Computed values

Compound & Symmetry & System & Method & Remark & Result \\
\hline
Al5S8 & F-43m & (001) surface, 14.7 Å film & r²SCAN+D3(BJ)-ATM & - & DOS near E_F (about ±0.2 eV) 0.380 states/eV per atom \\
Ti5Sb3 & - & (101) film, about 7 Å thick & GGA-PBEsol & - & DOS near E_F (about ±0.2 eV) 1.122 states/eV per atom \\
tetragonal Lu2BiO2 & I4/mmm & - & r²SCAN & - & DOS near E_F (about ±0.2 eV) 0.106 states/eV per atom \\
(1 1 0)-oriented tetragonal Zr3Fe2Ir surface & P4/mmm & 9.0 Å thick film & HSE06 & - & DOS near E_F (about ±0.2 eV) 0.413 states/eV per atom; spin polarization near the Fermi level 14.59 %; largest atomic spin magnetic moment 2.951 μB \\
(0 0 1)-oriented monoclinic Pt4Ag surface & C2/m & 17.9 Å thick film & r²SCAN & - & DOS near E_F (about ±0.2 eV) 1.368 states/eV per atom \\
monoclinic TaSnS4 & C2/m & 2D slab, 5-layer-thick film & LDA & - & DOS near E_F (about ±0.2 eV) 0.411 states/eV per atom \\
YB2C2 & I4/mcm & (101) surface, 10.6 Å film & r²SCAN+D3(BJ) & - & DOS near E_F (about ±0.2 eV) 0.183 states/eV per atom \\
Pd2AuBi & - & slab model of the (110) surface, slab thickness of about 9 Å & r²SCAN & doubtful & DOS near E_F (about ±0.2 eV) 0.428 states/eV per atom \\
(1 0 0)-oriented paramontroseite VO2 surface & - & 4.6 Å thick film & WC & - & DOS near E_F (about ±0.2 eV) 0.389 states/eV per atom; spin polarization near the Fermi level 99.94 %; largest atomic spin magnetic moment 1.029 μB \\
rhombohedral Sc4RhPd2Ag & R-3m & - & optB88-vdW & - & DOS near E_F (about ±0.2 eV) 0.638 states/eV per atom \\
(0 0 1)-oriented monoclinic Sc2W2C3 surface & C2/m & 10.3 Å thick film & r²SCAN & - & DOS near E_F (about ±0.2 eV) 0.608 states/eV per atom \\
(0 0 1)-oriented monoclinic Ag3In2Sn2 surface & C2/m & 9.6 Å thick film & rev-vdW-DF2 & doubtful & DOS near E_F (about ±0.2 eV) 0.394 states/eV per atom \\
(1 0 0)-oriented tetragonal ScPtAg surface & P4/nmm & 8.7 Å thick film & LDA & doubtful & DOS near E_F (about ±0.2 eV) 0.535 states/eV per atom \\
(0 1 0)-oriented monoclinic MoRuGe4 surface & P21/m & 3.5 Å thick film & vdW-DF-C09 & - & DOS near E_F (about ±0.2 eV) 0.912 states/eV per atom \\
(1 1 0)-oriented tetragonal MgSc3Ir2 surface & P4/mmm & 4.4 Å thick film & rev-vdW-DF2 & - & DOS near E_F (about ±0.2 eV) 0.932 states/eV per atom \\
LaRhPtAl2 & P4/nmm & - & GGA-PBEsol & - & DOS near E_F (about ±0.2 eV) 0.574 states/eV per atom \\
VHf2TaC4 & R-3m & (11-20) surface, 7.9 Å film & r²SCAN+SOC & - & DOS near E_F (about ±0.2 eV) 0.259 states/eV per atom \\
(0 1 0)-oriented orthorhombic NiAu5Cu6 surface & Cmmm & 17.5 Å thick film & HSE06 & - & DOS near E_F (about ±0.2 eV) 0.203 states/eV per atom \\
cubic NbNiSn & F-43m & - & GGA-PBEsol & - & DOS near E_F (about ±0.2 eV) 1.257 states/eV per atom; Fermi velocity averaged over the Fermi surface 2.273 10⁵ m/s; modulus of rigidity (Hill average) 69.89 GPa; Young's modulus (Voigt–Reuss–Hill average) 182.8 GPa; C11 263.2 GPa; C12 106.5 GPa \\
tetragonal Ti2NbRu3 & P4/mmm & - & GGA-PBEsol & - & DOS near E_F (about ±0.2 eV) 0.584 states/eV per atom; modulus of rigidity (Hill average) 100.3 GPa; Young's modulus (Voigt–Reuss–Hill average) 264.4 GPa; C11 402.3 GPa; C12 144.1 GPa; C13 175.7 GPa \\
tetragonal ScZr4In5 & P4/mmm & - & LDA & - & DOS near E_F (about ±0.2 eV) 0.783 states/eV per atom \\
(1 0 0)-oriented tetragonal Pt4Pd3Sb surface & I4/mmm & 7.9 Å thick film & HSE06 & - & DOS near E_F (about ±0.2 eV) 0.766 states/eV per atom \\
monoclinic HfTa2Se6 & C2/m & - & optB88-vdW & - & DOS near E_F (about ±0.2 eV) 0.506 states/eV per atom \\
(0 0 1)-oriented orthorhombic MoSi2 surface & Pnma & 8.4 Å thick film & HSE06 & - & DOS near E_F (about ±0.2 eV) 0.174 states/eV per atom \\
orthorhombic ZrGa2 & Cmmm & - & AM05 & - & DOS near E_F (about ±0.2 eV) 0.341 states/eV per atom \\
tetragonal TiRuAgAl & I-4m2 & - & r²SCAN & - & DOS near E_F (about ±0.2 eV) 0.661 states/eV per atom; Fermi velocity averaged over the Fermi surface 3.560 10⁵ m/s \\
(1 1 0)-oriented tetragonal Ti4IrCu surface & P4/mmm & 6.4 Å thick film & GGA-PBEsol & - & DOS near E_F (about ±0.2 eV) 1.438 states/eV per atom \\
Hf2CoN2 & I4/mmm & - & HSE06 & - & DOS near E_F (about ±0.2 eV) 0.237 states/eV per atom \\
(0 1 0)-oriented orthorhombic Y2Rh2Zn surface & Immm & 5.8 Å thick film & r²SCAN+D3(BJ) & doubtful & DOS near E_F (about ±0.2 eV) 0.480 states/eV per atom \\
YSc2Al & P4mm & (110) surface, 7.0 Å film & r²SCAN & - & DOS near E_F (about ±0.2 eV) 1.393 states/eV per atom \\
(0 0 1)-oriented orthorhombic Pd3CuZn surface & Cmcm & 4.0 Å thick film & HISS & - & DOS near E_F (about ±0.2 eV) 0.297 states/eV per atom \\
(1 1 0)-oriented monoclinic CaAgGa4 surface & C2/m & 15.3 Å thick film & TM & - & DOS near E_F (about ±0.2 eV) 0.373 states/eV per atom \\